r2SCAN meta-GGA gives a (001) slab of Ir3PtGaGe3 (Pm, No. 6) a r2SCAN-calculated hydrogen adsorption energy ΔE_H of -0.70 eV, an E_ads of OH (r2SCAN) of -0.46 eV and a r2SCAN adsorption energy of H relative to that of OH of -0.24 eV.

r2SCAN meta-GGA gives a (010) slab of CuNi2Se6 (Pnnm, No. 58) a r2SCAN-calculated hydrogen adsorption energy ΔE_H of 0.21 eV, an E_ads of CO (r2SCAN) of -0.70 eV and a r2SCAN adsorption energy of H relative to that of CO of 0.92 eV.

r2SCAN meta-GGA gives a (010) slab of CoAs (cobalt monoarsenide) (Pnma, No. 62) (slab: large) a r2SCAN-calculated hydrogen adsorption energy ΔE_H of -0.18 eV, a r2SCAN-calculated sulfur adsorption energy ΔE_S of -0.96 eV and a r²SCAN adsorption energy difference ΔE_H* − ΔE_S* of 0.79 eV.

r2SCAN meta-GGA gives the (001) surface of MgHf2ZnAl8 (Pmmm) (slab: large) a r2SCAN-calculated hydrogen adsorption energy ΔE_H of -0.08 eV, a r2SCAN-calculated nitrogen adsorption energy ΔE_N of -1.69 eV and a r²SCAN adsorption energy difference ΔE_H* − ΔE_N* of 1.61 eV.

r2SCAN meta-GGA gives the (0001) surface of La2IrBr2 (P-3m1) (slab: large) a r2SCAN-calculated hydrogen adsorption energy ΔE_H of -0.43 eV, an E_ads of CO (r2SCAN) of -0.03 eV and a r2SCAN adsorption energy of H relative to that of CO of -0.41 eV.

r2SCAN meta-GGA gives a (0001) slab of Ni10O9 (R-3m, No. 166) (slab: large) a r2SCAN-calculated hydrogen adsorption energy ΔE_H of -0.96 eV, a r2SCAN-calculated sulfur adsorption energy ΔE_S of -2.64 eV and a r²SCAN adsorption energy difference ΔE_H* − ΔE_S* of 1.67 eV.

r2SCAN meta-GGA predicts that a (001) slab of CaYNi4Si4 (P4mm, No. 99) has a r2SCAN-calculated hydrogen adsorption energy ΔE_H of -0.32 eV, a r2SCAN-calculated nitrogen adsorption energy ΔE_N of -1.59 eV and a r²SCAN adsorption energy difference ΔE_H* − ΔE_N* of 1.27 eV.

r2SCAN meta-GGA predicts that a (211) slab of Nb2In4Ga (P4/mbm, No. 127) (slab: large) has a r2SCAN-calculated hydrogen adsorption energy ΔE_H of -0.42 eV, a r2SCAN-calculated nitrogen adsorption energy ΔE_N of -1.24 eV and a r²SCAN adsorption energy difference ΔE_H* − ΔE_N* of 0.83 eV.

r2SCAN meta-GGA predicts that a (0001) slab of Hf3Ga2B4 (P-6m2, No. 187) (slab: large) has a r2SCAN-calculated hydrogen adsorption energy ΔE_H of -0.16 eV.

r2SCAN meta-GGA predicts that a (0001) slab of Co19Ir5 (P-3m1, No. 164) has a r2SCAN-calculated hydrogen adsorption energy ΔE_H of -0.59 eV, a r2SCAN-calculated sulfur adsorption energy ΔE_S of -1.89 eV and a r²SCAN adsorption energy difference ΔE_H* − ΔE_S* of 1.31 eV.

r2SCAN meta-GGA predicts that the (010) surface of Mo2BC (Cmcm) has a r2SCAN-calculated hydrogen adsorption energy ΔE_H of -0.42 eV, an E_ads of CH3 (r2SCAN) of 0.35 eV and a r2SCAN adsorption energy of H relative to that of CH3 of -0.77 eV.

r2SCAN meta-GGA predicts that half-Heusler titanium cobalt antimonide (F-43m, No. 216) (slab: large) (remark: −0.90 eV on another face) has a r2SCAN-calculated hydrogen adsorption energy ΔE_H of -1.14 eV.

r2SCAN meta-GGA gives a (112) slab of Rh2NbGa (I4/mmm, No. 139) a r2SCAN-calculated hydrogen adsorption energy ΔE_H of -0.59 eV.

r2SCAN meta-GGA gives a (111) slab of Hf2TiMoC4 (P2/m, No. 10) (slab: large) a r2SCAN-calculated hydrogen adsorption energy ΔE_H of -0.17 eV, a r2SCAN-calculated sulfur adsorption energy ΔE_S of -1.23 eV and a r²SCAN adsorption energy difference ΔE_H* − ΔE_S* of 1.06 eV.

r2SCAN meta-GGA gives the (100) surface of HgPt4Te3 (Cm) a r2SCAN-calculated hydrogen adsorption energy ΔE_H of -0.14 eV.

r2SCAN meta-GGA gives a (111) slab of Mn2B (dimanganese boride) (Cmcm, No. 63) (slab: large) a r2SCAN-calculated hydrogen adsorption energy ΔE_H of -0.48 eV, a r2SCAN-calculated chlorine adsorption energy ΔE_Cl of -1.71 eV and a r²SCAN adsorption energy difference ΔE_H* − ΔE_Cl* of 1.23 eV.

r2SCAN meta-GGA gives a (001) slab of PdAuBi3 (P2_1/m, No. 11) (slab: large) a r2SCAN-calculated hydrogen adsorption energy ΔE_H of 0.20 eV, an E_ads of CO (r2SCAN) of -0.85 eV and a r2SCAN adsorption energy of H relative to that of CO of 1.06 eV.

r2SCAN meta-GGA predicts that a (114) slab of ScPd2Al (I4/mmm, No. 139) (slab: large) has a r2SCAN-calculated hydrogen adsorption energy ΔE_H of -0.54 eV, an E_ads of CO (r2SCAN) of -1.61 eV and a r2SCAN adsorption energy of H relative to that of CO of 1.06 eV.

r2SCAN meta-GGA predicts that ZrCoGa2Al3 (Cmmm) (slab: large) (remark: −0.83 eV on another face) has a r2SCAN-calculated hydrogen adsorption energy ΔE_H of -0.16 eV.

r2SCAN meta-GGA predicts that the (10-1) surface of TiNb3S6 (Pm) has a r2SCAN-calculated hydrogen adsorption energy ΔE_H of 0.56 eV.

r2SCAN meta-GGA predicts that a (0001) slab of Pt2B (P-3m1, No. 164) (slab: large) has a r2SCAN-calculated hydrogen adsorption energy ΔE_H of -0.44 eV, an E_ads of OOH (r2SCAN) of 3.48 eV and a r2SCAN adsorption energy of H relative to that of OOH of -3.92 eV.

r2SCAN meta-GGA predicts that a (001) slab of Ti2Nb2Re2HgBi (Pmma, No. 51) (slab: large) has a r2SCAN-calculated hydrogen adsorption energy ΔE_H of 0.49 eV.

r2SCAN meta-GGA gives a (0001) slab of Ir6InSn2B3 (P-62m, No. 189) (slab: large) a r2SCAN-calculated hydrogen adsorption energy ΔE_H of -0.35 eV, a r2SCAN-calculated sulfur adsorption energy ΔE_S of -1.06 eV and a r²SCAN adsorption energy difference ΔE_H* − ΔE_S* of 0.71 eV.

r2SCAN meta-GGA predicts that a (001) slab of Ti2TaC3 (P4/nmm, No. 129) (slab: large) has a r2SCAN-calculated hydrogen adsorption energy ΔE_H of 0.42 eV.